DFT results

[r²SCAN+rVV10] tetragonal tantalum dioxide (101)/cubic silicon(111) (remark: this method failed a lab check: work of separation): ideal work of separation (W_sep) = 2.16 J m⁻²
[r²SCAN+rVV10] P63/mmc InSe(0001) on Cmcm AgCuS(100): ideal work of separation (W_sep) = 0.266 J m⁻², shortest film–substrate distance = 3.25 Å, interface dipole Δ = -0.181 eV
[r²SCAN+rVV10] trigonal lanthanum oxide (0001)/monoclinic calcium dialuminate (100): ideal work of separation (W_sep) = 1.44 J m⁻², shortest film–substrate distance = 1.78 Å, interface dipole Δ = 0.158 eV
[r²SCAN+rVV10] cubic cadmium selenide (110)/cubic gadolinium oxide (110): ideal work of separation (W_sep) = 0.679 J m⁻², shortest film–substrate distance = 2.17 Å, interface dipole Δ = 2.01 eV